Computed values

| Compound | Space group | Method | Remark | Result |
|---|---|---|---|---|
| HfSnS2Se2 | P3m1, No. 156 | HSE06@PBE | - | calculated minimum direct band gap 1.646 eV |
| face-centered cubic tantalum | - | PW91 | doubtful: the cell is unstable against strain in DFT | C11 119.7 GPa; C12 241.6 GPa; C44 55.74 GPa |
| YScAl2N4 | Pmm2 | PBE | - | average volume per atom 10.9 Å^3/atom |
| Ca4Bi2O | I4/mmm | r2SCAN+rVV10 | - | C33 91.28 GPa; C44 28.46 GPa; polycrystalline Poisson's ratio ν (Hill average) 0.223; longitudinal wave speed cL in a polycrystal 4.252 km s⁻¹; polycrystalline transverse sound velocity 2.538 km s⁻¹; Debye temperature (elastic) 282.0 K |